formula & system & theory & remark & result \\
\hline
cyclo[C(CHCH)CHCHCHCH]* on Al/Co-terminated CoAl(110) & - & rev-vdW-DF2 & this method missed its lab check & ΔE$_{form}$ (ref. CH$_{4}$(g) and H$_{2}$(g)) 6.54 eV \\
adsorbed H atom on O-precovered Rh(111), O precoverage 6.0 × 10¹⁴ cm⁻² & cell cross-section 1.01 nm^2 & optB88-vdW//rev-vdW-DF2 & the same calculation in rev-vdW-DF2 missed its lab check on clean surfaces & E$_{f}$ [reference species: H$_{2}$(g)] -0.24 eV; ΔΔE_ads vs. clean surface (positive = weaker binding) 0.22 eV \\
SiH3SiH adsorbed on Si-terminated TaSi2(10-12) & - & rev-vdW-DF2 & this method missed its lab check & ΔE$_{form}$ (ref. SiH$_{4}$(g) and H$_{2}$(g)) -1.33 eV \\
SiI$_{2}$N(C(CH$_{3}$)(NCH$_{3}$))(CH$_{3}$) adsorbed on a cobalt/silicon-terminated CoSi$_{2}$(110) slab & - & r2SCAN+rVV10//rev-vdW-DF2 & the same calculation in rev-vdW-DF2 missed its lab check; some starts fell apart, so it may be short-lived & formation energy against CH$_{4}$(g), NH$_{3}$(g), SiH$_{4}$(g), HI(g) and H$_{2}$(g) 0.47 eV \\
CH$_{3}$CH(CH$_{2}$)OH/W(110) adsorption system & - & RPBE//rev-vdW-DF2 & the same calculation in rev-vdW-DF2 missed its lab check & energy of formation from CH$_{4}$(g), H$_{2}$O(g) and H$_{2}$(g) 2.72 eV \\
O-site N dopant in a-InGaZnO$_{4}$ (270 K/ps quench) & on a fourfold O site with Ga (1.90, 2.04 Å) and In (2.12, 2.30 Å) neighbors in the pristine host, Fermi energy at the conduction band edge, with respect to ½N$_{2}$ and ½O$_{2}$ & HSE & a learned potential made the glass; not checked against measurements, and a related check on crystals missed; a single hole may be bound too weakly; one site in one model & formation energy of the defect in the 0 charge state 4.94 eV \\
an O vacancy holding two H in amorphous In-Ga oxide (In:Ga = 1:1) & mean over sites, Fermi level at the conduction band minimum, against ½O2 and ½H2 & HSE06 (relaxed in HSE06) & a learned potential made the glass; not checked against measurements & formation energy of the defect in the +2 charge state 3.12 eV; formation energy of the defect in the 0 charge state 3.99 eV \\
Ni(PF3) adsorbed on Ni/Si-terminated NiSi(010) (axes b < a < c) & - & RPBE//rev-vdW-DF2 & the same calculation in rev-vdW-DF2 missed its lab check & formation energy taking Ni(s), HF(g), PH$_{3}$(g) and H$_{2}$(g) as the reference states -2.48 eV \\